Calculated properties

WC-type hafnium monosulfide in P6̄m2, No. 187 was studied in DFT-PBEsol, where its net spin moment equals 0.00 μ_B/atom. Within DFT (r2SCAN), Sr2Cd15Sn2 in R-3m is found to have a net spin moment of 0.00 μ_B/atom. Ta₂Ru in I4/mmm, No. 139 was studied in DFT-PBEsol, where its net spin moment equals 0.00 μ_B/atom. Within DFT (r2SCAN), HfTi3N4 in Cmmm is found to have a net spin moment of 0.00 μ_B/atom. Cd3ZnTe4 in I-42m was studied in HSE06+D3, where its net spin moment equals 0.00 μ_B/atom. Within r2SCAN+rVV10, strontium yttrium niobate (Sr₂YNbO₆) in Fm3̄m, No. 225 is found to have a net spin moment of 0.00 μ_B/atom. BiPt2Te3 in P-3m1 was studied in r2SCAN+rVV10, where its net spin moment equals 0.00 μ_B/atom. Within r2SCANh, Cu₈GeS₆ in Pna2₁, No. 33 is found to have a net spin moment of 0.00 μ_B/atom. Bi2Te3-type indium(III) telluride was studied in r2SCAN+rVV10, where its net spin moment equals 0.00 μ_B/atom. MgHg₂O₃ in Cmc2₁, No. 36 was studied in DFT (r2SCAN), where its net spin moment equals 0.00 μ_B/atom. Within r2SCAN+rVV10, Ag₂ZnGeTe₄ in I4̄, No. 82 is found to have a net spin moment of 0.00 μ_B/atom. Within DFT (r2SCAN), MgHfB₄ in P6/mmm, No. 191 is found to have a net spin moment of 0.00 μ_B/atom.